Simulation summary

According to r2SCAN on r2SCAN+rVV10 geometries, free-standing wz-AlN(10-10) (bulk space group P6_3mc, thickness of 6 cation layers) (2×1 slab model with a 31 Å² cross section, 2 HF added to each of its two faces) (remark: not checked against measurements; sensitive to the arrangement of H) has an absolute value of the vacuum-level discontinuity across the film of 0.01 eV. At the rev-vdW-DF2 level, the reaction Ir(C2H5)(CO)3* + H* → Ir(CO)3* + C2H6* on Ir(111) (remark: this method missed its lab check; a ligand is bound by another atom than usual; the barrier may be far too high, as the path may not begin at the reactant's lowest pose; only an estimate, as no saddle converged) shows a transition-state energy relative to the separately adsorbed reactants of 1.18 eV. According to r2SCAN+rVV10, single Rh atom on free-standing ML 1H-MoS2 with one empty S column (remark: this method missed its lab check) has an Eb at the lowest-energy site, relative to the free atom (positive = bound) of 4.60 eV, an energy at the penetration transition state, referenced to the free atom of -1.80 eV, an adsorption energy at the most stable site relative to bulk Rh, negative if more stable than the bulk of 1.19 eV, a transition-state energy for passing through the sheet, relative to bulk Rh of 3.98 eV, an energy change from an adatom on the pristine sheet to the most stable site of -1.62 eV and a relative energy of the pass-through transition state (zero: adatom on pristine sheet) of 1.18 eV. At the rev-vdW-DF2 level, CH3CH2CH2* dissociation to CH3CH2CH* + H* at the (111) surface of nickel shows a breaking C-H bond distance at the TS of 1.64 Å, a magnitude of the imaginary frequency at the transition state in the rigid-slab approximation of 822 cm^-1, a Bader charge on the adsorbate in the transition state (net) of -0.31 e and a ZPE difference between transition state and initial state of -0.11 eV. At the LAK on r2SCAN geometries level, a Zn atom (neighbours O at 1.93, 1.99, 2.02 and 2.03 Å; nearest metal Zn at 3.03 Å; 2.16 Å from the defect) at an O vacancy (charge +2; the missing O was bonded to 2 Ga and 2 Zn; nearest metals Ga at 2.1 Å, Zn at 2.2 Å, Zn at 2.3 Å, Ga at 2.3 Å and In at 3.4 Å) in amorphous InGaZnO4 (cooled at 3 K/ps) (remark: such values missed their lab check; a learned potential made the glass) shows an electric quadrupole interaction constant C_Q(⁶⁷Zn) of 24.1 MHz and a quadrupolar asymmetry of 0.32. At the ωB97M-V//ωB97X-D3(BJ) level, the gas-phase dissociative electron attachment e⁻ + Mo(cod)(CO) → Mo(CO)⁻ + cod (cod: 1,5-cyclooctadiene) (remark: not checked against measurements; a ground state's spin is unsure; spin-contaminated) shows a 0 K thermochemical threshold energy of 1.80 eV. According to r2SCAN-D4/SMD//B3LYP-D4 with no outer waters, the aqueous equilibrium [Pb(H2O)6]²⁺ + C3H4N2 ⇌ [Pb(C3H4N2)(H2O)4]²⁺ + 2 H2O (ligand, in any protonation state: pyrazole) (remark: the same calculation in ωB97M-V/SMD missed its lab check; the method's mean absolute error on like measurements is 8.8 log units) has a log K for binding at 25 °C of -0.6. At the LAK + Boltzmann transport with a constant mean free path level, Bi2GaLa (P6/mmm, #191) (r2SCAN-relaxed structure) (remark: the same calculation in r2SCAN missed its lab check; without dispersion, so weakly bound layers or chains may lie too far apart; so anisotropic that a polycrystal's value can lie far from the mean) shows an apparent carrier conc. n_Hall at 295 K (from magnitude of avg. RH) of 0.694 ×10²² cm⁻³ and a Hall mobility at 295 K divided by the mean free path in nm of 2.80 cm²/(V s). According to transition-state theory on r2SCAN+rVV10, the reaction O-H* + Ru(EtCp)(dmpd) → O-Ru(EtCp)* + Hdmpd (Ru(EtCp)(dmpd) = (2,4-dimethylpentadienyl)(ethylcyclopentadienyl)ruthenium) on amorphous TiO2 with 4.1 OH per 100 Å² of surface (1.46 nm² supercell, gas pressure 10 Pa) (remark: this method missed its lab check on sticking probabilities; a lower path may exist; one patch of a glass that a learned potential made; the product can fall back, so it assumes a further step that takes 1 s) has a log10 of the site-normalized net reaction rate in s⁻¹ at 150 °C, with competing channels neglected of -2.7, a log10 of the site-normalized net reaction rate in s⁻¹ at 250 °C, with competing channels neglected of -1.0, a log10 of the site-normalized net reaction rate in s⁻¹ at 350 °C, with competing channels neglected of -0.1 and a log10 of the site-normalized net reaction rate in s⁻¹ at 450 °C, with competing channels neglected of 0.5. At the r2SCAN+rVV10 level, WF6 adsorbed on a full inhibitor layer of acetic acid (bound by AcOH + OH* → C2H3O2* + H2O; 3.4 per nm²), less one molecule per cell, on amorphous SiO2 with 4.1 OH per nm² (1.45 nm² cell) (remark: not checked against measurements; one patch of a glass that a learned potential made; the slab has a lower form) shows an energy of molecular adsorption, with negative values meaning bound of -0.40 eV. At the optB88-vdW//rev-vdW-DF2 level, CH2CH2OH* dissociation to CHCH2OH* + H* at the (0001) surface of ruthenium (remark: the same calculation in rev-vdW-DF2 missed its lab check) shows a forward activation barrier from the adsorbed reactant of 0.39 eV. According to r2SCAN+rVV10, a Cl atom (bonded to Si, and to Al of the surface; one of 2 alike) of intact adsorbed SiH2Cl2 on bare α-Al2O3(0001) (coverage 0.73 per nm²) (remark: at best metastable, as a reacted form is lower) has a d_Cl-Si of 2.09 Å, a Cl–Al bond length to the surface of 2.57 Å and a vertical position with respect to the top non-H surface atom prior to adsorption of 2.6 Å. At the r2SCAN level, a-Ta2O5 sandwiched between two TiN(001) electrodes (interface number 1) (remark: one small model of the interface; the same calculation in HSE06 failed its lab check) shows an electron injection barrier from the gate Fermi level into the oxide conduction band of 0.38 eV. According to PBEsol, polar orthorhombic HfO2 whose cation sites are 6.25% Y and 3.12% Ti, with 1.56% of the O sites vacant to compensate (zero external stress, single Hf29Y2TiO63 SQS cell, concerted ferroelectric switching via tetragonal geometry) (remark: the same calculation in r2SCAN+rVV10 missed its lab check; the tetragonal structure is distorted; real films switch at far lower fields) has a theoretical intrinsic coercivity from the steepest slope of the polarization-reversal path, forward of 13.3 MV/cm and a theoretical intrinsic coercivity from the steepest slope of the polarization-reversal path, backward of 17.0 MV/cm. At the PBEsol + defect scattering theory level, the Cu_Ta defect in tantalum (Im-3m, #229) shows a residual resistivity increase per at.% of defects, dilute limit of 4.09 μΩ cm per at.%. At the r2SCAN level, ZnO (P63mc) with Cd on 2.78% of the Zn sites (1.2×10²¹ cm⁻³) (periodic array of neutral dopants, at the undoped r2SCAN lattice, no spin-orbit coupling) (remark: not checked against measurements) shows a CB group velocity divided by that of the pristine host, corrected for supercell folding and taken at the level one electron per impurity atom would reach of 0.99, a Bloch spectral weight of the unfolded CB where EF would lie if each dopant donated one electron of 99 %, a Cd-projected weight of the conduction band at the EF expected for one electron per dopant of 3.1 % and a host CB weight on the substitution site before doping (at EF for one electron per dopant) of 1.2 %. According to r2SCAN+rVV10, polar Pca2₁ Hf0.5Zr0.5O2 containing Gd on 12.5% of cation sites together with compensating O-site vacancies on 3.12% of O sites ((111) film, 0% biaxial strain, Hf14Zr14Gd4O62 SQS cell, single domain, axis 1 = long axis, axis 3 ∥ P (fluorite reference)) (remark: not checked against measurements) has a piezoelectric modulus d33,f of a laterally clamped film along the surface normal of -0.34 pm/V. According to ωB97M-V//ωB97X-D3(BJ), the reaction AsBr3⁺(g) → AsBr2(g) + Br⁺(g) (remark: not checked against measurements) has a fragmentation energy at 0 K of 4.39 eV. According to transition-state theory on r2SCAN+rVV10 (no better than guessing on published processes), the initial uptake of bis(ethylcyclopentadienyl)ruthenium after the inhibitor bis(dimethylamino)dimethylsilane (100 Pa; a full layer wherever it stays) on bare Cu(111) versus methylated amorphous SiO2 (a model of SiOCH), with 2.8 Si-CH3 and 1.4 OH per nm² (partial pressure of the precursor: 10 Pa) (remark: this method missed its lab check on sticking probabilities; first steps on ideal surfaces, not a film's selectivity; one patch of a glass that a learned potential made; the slab may have a lower form; this approach missed its lab check on selectivity; uptake on Cu(111) may be too high; uptake on SiOCH may be too high) has a decadic logarithm of the uptake rate ratio r(Cu(111))/r(SiOCH) at 250 °C of 19.9 and a decadic logarithm of the uptake rate ratio r(Cu(111))/r(SiOCH) at 350 °C of 16.1. At the LDA on rescaled PBEsol geometries level, nickel disilicide(021) surface (CaF2 type, unreconstructed, vicinal of (111), intact Si-Ni-Si terrace layer, lowest-energy edge (PBEsol, midpoint μ), min. CN = 6 at Si, ΔN_Si = +1 per period vs. bulk + terraces) (remark: not checked against measurements) shows a work function of 5.0 eV. According to r2SCAN, the (11-22)[1-100] symmetric tilt GB in hcp Os (remark: this method missed its lab check) has a GB energy of 0.894 J m-2 and an excess volume divided by interface area, δV of 0.14 Å. At the scalar-relativistic LDA level, an isolated pair of neutral Se and Re atoms (lowest electronic state found, classical scattering by the repulsive part of the potential, by centre-of-mass energy) (remark: not checked against measurements) shows a MTCS at 100 eV of 4.70 Å², a MTCS at 300 eV of 3.07 Å², a MTCS at 1000 eV of 1.74 Å² and a MTCS at 3000 eV of 0.972 Å². According to B2GP-PLYP-D3(BJ)//ωB97X-D3(BJ), the gas-phase dissociation Rh(iPr-amd) → Rh + iPr-amd (iPr-amd: N,N'-diisopropylacetamidinato) (remark: not checked against measurements; a ground state's spin is unsure; an atom's spin-orbit lowering may be too small) has an energy required to break the bond at T = 0 K of 3.15 eV. According to transition-state theory on optB88-vdW//r2SCAN+rVV10, the reaction [C4H9O3P]H* + HfCl4 → [C4H9O3P]HfCl3* + HCl at a full inhibitor layer of butylphosphonic acid (bound by BuPO3H2 → PC4H10O3* + ½ H2; 5.6 per nm²), less one molecule per cell, on clean TiN(100) (1.78 nm² supercell, gas pressure 10 Pa) (remark: not checked against measurements; an unconfirmed saddle; with estimated vibrations) has an Arrhenius activation energy of the surface reaction starting from the adsorbed state at 250 °C of 1.74 eV, a log10 of the first-order rate constant for reaction of the adsorbed species, in s⁻¹, at 250 °C of -5.2, a log10 of the back-reaction rate constant in s⁻¹ at 250 °C of 7.3 and a log10 of the reaction probability at 250 °C of -16.8.